Calculated properties

Task: estimate the r2SCAN result for MgAu4Ga [Cmmm].
Answer: magnitude of CQ(Ga) 7.76 MHz and Ga NQR frequency ν_NQR (highest line) 3.88 MHz

Task: estimate the r2SCAN result for CaNiAl5 [P4/mmm].
Answer: magnitude of CQ(Ni) 2.90 MHz and Ni NQR frequency ν_NQR (highest line) 1.45 MHz

Task: estimate the r2SCAN result for Hf4MnSb2 [I4/mcm].
Answer: magnitude of CQ(Mn) 7.01 MHz, Mn NQR frequency ν_NQR (highest line) 2.10 MHz, antimony electric field gradient (Vzz) 11.1 ×10²¹ V/m², EFG asymmetry (Sb) 0.23, magnitude of CQ(Sb) 146 MHz and Sb NQR frequency ν_NQR (highest line) 43.4 MHz

Q: What does r2SCAN+rVV10 give for Na2MnHf2Te6 [C2/m]?
A: The magnitude of CQ(Mn) is 6.80 MHz, the Mn NQR frequency ν_NQR (highest line) is 1.94 MHz, the hafnium electric field gradient (Vzz) is -4.55 ×10²¹ V/m², the EFG asymmetry (Hf) is 0.30, the magnitude of CQ(Hf) is 371 MHz and the Hf NQR frequency ν_NQR (highest line) is 78.8 MHz.